{"compound": "rock-salt ScN", "space_group": "Fm-3m", "system": "-1.5% biaxial strain in the (110) plane", "method": "PET-OMat-S (machine-learned potential)", "lowest optical phonon frequency at Γ (imaginary shown as negative) [1/cm]": 279.5}
{"compound": "ordered BaI0.5Cl1.5", "space_group": "Cm, monoclinic", "method": "vdW-DF3-opt1", "volume [Å³ per atom]": 33.7}
{"compound": "AlC4Ca2", "space_group": "I4/mmm, tetragonal", "method": "PBEsol", "mean density of states in a window of roughly ±0.2 eV centred on EF [states/eV per atom]": 0.539}
{"compound": "AlGa2Y6Zn3", "space_group": "Immm, orthorhombic", "system": "uniaxial [001] strain of +2.4%", "method": "r²SCAN+D3(BJ)-ATM", "calculated Eg [eV]": 0.00}
{"compound": "S6SrTa2", "space_group": "P-31m, trigonal", "method": "r2SCAN", "volume [Å³ per atom]": 24.9}
{"compound": "RbCrS2", "space_group": "R3m", "method": "HSE06", "volume [Å³ per atom]": 21.6}
{"compound": "AgIn2Y3", "space_group": "P-3m1, trigonal", "method": "PBEsol", "calculated density [g/cc]": 6.715, "nearest-neighbor distance averaged over all atoms [Å]": 3.141, "a [Å]": 5.195, "lattice parameter c [Å]": 6.393, "mean nearest-neighbour (NN) distance of silver for a coordination number of 8 [Å]": 3.179, "mean nearest-neighbour (NN) distance of indium for a coordination number of 8 [Å]": 3.190}
{"compound": "HgMgPb2Te4", "space_group": "Pm, monoclinic", "system": "same cell size and shape as MgCd2HgTe4", "method": "rSCAN", "calculated Eg [eV]": 0.00}
{"compound": "rocksalt strontium oxide", "system": "uniaxial [001] strain of +2.25%", "method": "mBEEF", "strain energy per atom [meV per atom]": 3.177, "σ_uniaxial (tensile > 0) [GPa]": 2.821}
{"compound": "titanium aluminide", "space_group": "Pmma, orthorhombic", "observed": "TiAl (P4/mmm): formation enthalpy -75 kJ/mol", "method": "TPSS", "formation energy per atom [eV per atom]": -0.38}
{"compound": "cubic barium fluoride", "observed": "band gap 10.5 eV", "method": "LMBJ", "calculated Eg [eV]": 9.99}
{"compound": "dizirconium silicide", "space_group": "I4/mcm, tetragonal", "observed": "formation enthalpy -49.8 kcal/mol (298 K)", "method": "RPA@r²SCAN", "formation energy per atom [eV per atom]": -0.80}
{"compound": "C3NTi4", "space_group": "Pm-3m, cubic", "method": "MS2", "mean density of states in a window of roughly ±0.2 eV centred on EF [states/eV per atom]": 0.204}
{"compound": "Ga5In2P6Sb", "space_group": "R3m, rhombohedral", "system": "same cell size and shape as In2Ga5As6Sb", "method": "PBEsol", "lowest optical phonon frequency at Γ (imaginary shown as negative) [1/cm]": 33.93}
{"compound": "HfWMo2S8", "space_group": "C2", "method": "rVV10", "volume [Å³ per atom]": 19.5}
{"compound": "AlGa2Ir3", "space_group": "P4/mmm, tetragonal", "system": "+1.5% biaxial strain parallel to (001)", "method": "HSE06", "strain energy per atom [meV per atom]": 7.748, "mean biaxial stress (tension positive) [GPa]": 6.120}
{"compound": "Ti2VCN2", "space_group": "Cm", "method": "HSE06", "magnetic moment per atom [μ_B/atom]": 0.27}
{"compound": "GeO4Pt", "space_group": "P2/m, monoclinic", "method": "PBEsol", "incompressibility [GPa]": 229}
{"compound": "BeMgSe4Zn2", "space_group": "R3m, rhombohedral", "method": "LAK", "directionally averaged hole effective mass (harmonic mean) [m_e]": 0.460}
{"compound": "Ag2Sb", "space_group": "Fm-3m, cubic", "system": "same cell size and shape as Rh2Sb", "method": "HSEsol", "calculated Eg [eV]": 0.00}
{"compound": "AuTe2Ti6", "space_group": "P-62m, hexagonal", "method": "PBEsol", "incompressibility [GPa]": 131}
{"compound": "Pb2Ti3O8", "space_group": "C2/m", "system": "+0.5% biaxial strain in the (010) plane", "method": "r2SCAN", "static εr": 61.8}
{"compound": "As2CsCu3K2", "space_group": "R-3m, rhombohedral", "method": "PET-OMat-S (machine-learned potential)", "volume [Å³ per atom]": 26.7}
{"compound": "CSiW2", "space_group": "Imm2, orthorhombic", "method": "PBEsol", "mean density of states in a window of roughly ±0.2 eV centred on EF [states/eV per atom]": 0.287, "mean Fermi velocity ⟨vF⟩ [10⁵ m/s]": 4.525, "isotropic shear modulus μ (Hill approximation) [GPa]": 132.0, "Hill-averaged Young's modulus [GPa]": 335.3, "Poisson's ratio (Voigt–Reuss–Hill average)": 0.270, "speed of sound (longitudinal, polycrystalline) [km/s]": 5.574}